compound & space group & method & rigidity modulus [GPa] & Young's modulus E [GPa] & Poisson's ratio & mass density [g/cm^3] & bulk modulus −V(∂P/∂V) [GPa] & universal anisotropy factor AU \\
\hline
trigonal W3Mn8Al & P3m1, #156 & r2SCAN meta-GGA & 105 & 244 & 0.17 & 10.7 & 121 & 0.07 \\
tetragonal CaZrTaIr2 & I-4m2, #119 & r2SCAN meta-GGA & 46.1 & 125 & 0.36 & 10.8 & 146 & 0.33 \\